At the PBEsol+DMFT level, TiV$_2$MoSi$_2$ in Pm shows a largest lasting moment of a d shell in the paramagnet of 0.301 μB, a largest instantaneous moment of a d shell of 1.888 μB and a mass enhancement of the quasiparticles of 1.218.
According to PBEsol+DMFT, La$_2$PdZnAs$_2$O$_2$ in P-4m2 has a largest lasting moment of a d shell in the paramagnet of 0.056 μB and a largest instantaneous moment of a d shell of 0.766 μB.
At the PBEsol+DMFT level, a (10-10) film of Ti2NiAl3 (about 9 Å thick (on the ordered crystal's own axes)) shows a largest lasting moment of a d shell in the paramagnet of 0.439 μB, a largest instantaneous moment of a d shell of 1.710 μB and a mass enhancement of the quasiparticles of 1.326.
At the PBEsol+DMFT level, RuAl$_5$ in I4/mcm shows a largest lasting moment of a d shell in the paramagnet of 0.061 μB and a largest instantaneous moment of a d shell of 1.353 μB.
According to PBEsol+DMFT, a (001)-oriented CrCoP surface in Pnma (13.1 Å thick film) has a largest lasting moment of a d shell in the paramagnet of 3.488 μB and a largest instantaneous moment of a d shell of 3.732 μB.
According to PBEsol+DMFT, Ti2Mn3Si in P63/mmc has a largest lasting moment of a d shell in the paramagnet of 0.500 μB, a largest instantaneous moment of a d shell of 2.018 μB and a mass enhancement of the quasiparticles of 1.499.
At the PBEsol+DMFT level, a Ni dopant on an Al site in β-AgAlO$_2$ (site fraction 1/8) shows a largest lasting moment of a d shell in the paramagnet of 2.748 μB and a largest instantaneous moment of a d shell of 2.787 μB.
At the PBEsol+DMFT level, Cl substituting for Fe (site 2 of 2) in FeSi2 in Cmce (1 in 16) shows a largest lasting moment of a d shell in the paramagnet of 0.131 μB and a largest instantaneous moment of a d shell of 1.577 μB.
According to PBEsol+DMFT, a (0001) film of MoRu$_2$ (thickness t ≈ 13 Å) has a largest lasting moment of a d shell in the paramagnet of 0.123 μB, a largest instantaneous moment of a d shell of 1.758 μB and a mass enhancement of the quasiparticles of 1.173.
At the PBEsol+DMFT level, ZrMoO$_4$ in Cmmm shows a largest lasting moment of a d shell in the paramagnet of 1.784 μB and a largest instantaneous moment of a d shell of 2.164 μB.
According to PBEsol+DMFT, an Au dopant on an Al site in Mn$_2$CoAl in F-43m (x_Au = 25%) has a largest lasting moment of a d shell in the paramagnet of 3.394 μB and a largest instantaneous moment of a d shell of 3.591 μB.
According to PBEsol+DMFT, neutral P on the Mn site in MnNi$_5$P in P4/mmm (simulation box of 28 atoms) has a largest lasting moment of a d shell in the paramagnet of 3.792 μB and a largest instantaneous moment of a d shell of 3.909 μB.